Task: estimate the MACE-MPA-0 (machine-learned potential) result for hcp Mg (under uniaxial strain of +2.25% in the [11-20] direction).
Answer: strain energy Es 1.494 meV per atom and longitudinal stress in uniaxial tension (+) or compression (−) 0.890 GPa

Task: estimate the r²SCAN result for TaNbP2 in Imm2 (+2.4% biaxial strain in the (010) plane, other dimensions held).
Answer: strain energy Es 23.95 meV per atom and average in-plane stress (tensile positive) 9.813 GPa

Task: estimate the GFN1-xTB (tight binding) result for ordered Hf0.25Ti0.75O2 in Pmmm, No. 47 (uniaxially strained by +1.6% along [010], zero transverse strain).
Answer: strain energy Es 2.135 meV per atom and longitudinal stress in uniaxial tension (+) or compression (−) 4.299 GPa

Q: What does GFN1-xTB (tight binding) give for In2AsP in P-4m2 (+2% uniaxial strain along [001])?
A: The strain energy Es is 1.320 meV per atom and the longitudinal stress in uniaxial tension (+) or compression (−) is 0.780 GPa.

Q: What does PET-OMAD-S (machine-learned potential) give for double perovskite Cs2AgSbCl6 in Fm-3m (-3% uniaxial strain along [001])?
A: The strain energy Es is 3.335 meV per atom and the longitudinal stress in uniaxial tension (+) or compression (−) is -1.264 GPa.

Q: What does Buckingham (force field) give for rutile (TiO2) (uniaxially strained by +4.5% along [110], zero transverse strain)?
A: The strain energy Es is 27.75 meV per atom and the longitudinal stress in uniaxial tension (+) or compression (−) is 18.09 GPa.

Task: estimate the MACE-MPA-0 (machine-learned potential) result for WMoO6 in Imma (+1.5% uniaxial strain along [010]).
Answer: strain energy Es 4.183 meV per atom and longitudinal stress in uniaxial tension (+) or compression (−) 6.106 GPa

Task: estimate the GGA-PBEsol result for ordered Sn1.5Ge1.5N4 in Pm, No. 6 (-2.25% (001) biaxial strain).
Answer: strain energy Es 8.577 meV per atom and average in-plane stress (tensile positive) -4.299 GPa

Q: What does r²SCAN give for Cu2ZnSnSe4 in I-42m, No. 121 (+1.5% (100) biaxial strain)?
A: The strain energy Es is 2.221 meV per atom and the average in-plane stress (tensile positive) is 1.028 GPa.

Task: estimate the MACE-MPA-0 (machine-learned potential) result for Sr2MnFeO6 in P4/mmm, No. 123 (-1.6% (100) biaxial strain).
Answer: strain energy Es 5.357 meV per atom and average in-plane stress (tensile positive) -4.599 GPa

Q: What does PET-OMAD-S (machine-learned potential) give for Ta2W3Ge5Si5 in Cm, No. 8 (under uniaxial strain of -2.4% in the [010] direction)?
A: The strain energy Es is 9.678 meV per atom and the longitudinal stress in uniaxial tension (+) or compression (−) is -9.176 GPa.

Q: What does PET-OMat-S (machine-learned potential) give for Cr3SiO8 in Pmmm, No. 47 (under uniaxial strain of +0.8% in the [001] direction)?
A: The strain energy Es is 0.729 meV per atom and the longitudinal stress in uniaxial tension (+) or compression (−) is 3.147 GPa.

Q: What does CHGNet 0.3.0 (machine-learned potential) give for CuAu-ordered InGaSb2 in P-4m2 (+1.8% shear strain between [110] and [001])?
A: The strain energy Es is -0.061 meV per atom and the shearing stress (τ) is -0.028 GPa.

Task: estimate the GGA-PBE result for SrCa2F6 in P-3m1, No. 164 (-1.2% (0001) biaxial strain).
Answer: strain energy Es 1.619 meV per atom and average in-plane stress (tensile positive) -1.369 GPa

Q: What does PET-OMat-S (machine-learned potential) give for GeSn7 in P-43m (+1.6% uniaxial strain along [110], other dimensions held)?
A: The strain energy Es is 1.723 meV per atom and the longitudinal stress in uniaxial tension (+) or compression (−) is 0.997 GPa.

Q: What does DFT-LDA give for a sheet of GeSb2Se2Te2 (+1% uniaxial strain in its plane, at right angles to a shortest lattice vector)?
A: The strain energy Es is 0.575 meV per atom and the uniaxial membrane stress (negative in compression) is 0.911 N/m.

Q: What does PET-MAD-S 1.6 (machine-learned potential) give for ordered Zr0.75Hf0.25O2 in Pmm2, No. 25 (under uniaxial strain of +3% in the [001] direction)?
A: The strain energy Es is 8.246 meV per atom and the longitudinal stress in uniaxial tension (+) or compression (−) is 7.486 GPa.

Q: What does PBEsol+D3(BJ) give for a sheet of GaS (both in-plane lattice constants changed by +4.8%)?
A: The strain energy Es is 38.16 meV per atom and the mean in-plane 2D stress (positive = tensile) is 4.420 N/m.

Q: What does SevenNet-l3i5+D3(BJ) (machine-learned potential) give for TaNbV2O10 in Amm2, No. 38 (+3% (001) biaxial strain)?
A: The strain energy Es is 13.90 meV per atom and the average in-plane stress (tensile positive) is 4.590 GPa.

Task: estimate the GGA-PBE result for Tl9Sb2AsS9 in P3m1, No. 156 (+1% (11-20) biaxial strain).
Answer: strain energy Es 0.281 meV per atom and average in-plane stress (tensile positive) 0.184 GPa

Task: estimate the CHGNet 0.3.0 (machine-learned potential) result for MgZnAl4O8 in F-43m, No. 216 (-0.75% (111) biaxial strain).
Answer: strain energy Es 1.183 meV per atom and average in-plane stress (tensile positive) -2.550 GPa

Task: estimate the SevenNet-l3i5 (machine-learned potential) result for InGaAsSb in P3m1 (+1.6% biaxial strain in the (10-10) plane, other dimensions held).
Answer: strain energy Es 4.468 meV per atom and average in-plane stress (tensile positive) 1.428 GPa

Q: What does GGA-PBE give for GeSiN2O in Cm (+1.5% uniaxial strain along [010])?
A: The strain energy Es is 1.736 meV per atom and the longitudinal stress in uniaxial tension (+) or compression (−) is 3.085 GPa.

Task: estimate the PET-MAD-S 1.6 (machine-learned potential) result for B1 CsI (+3% (001) biaxial strain).
Answer: strain energy Es 6.812 meV per atom and average in-plane stress (tensile positive) 0.565 GPa